Calculated properties

Q: What does PET-OMat-S (machine-learned potential) give for tetragonal Ca3Ag2Sn [#123] (remark: without LO-TO splitting)?
A: The highest zone-center phonon frequency is 172 cm⁻¹.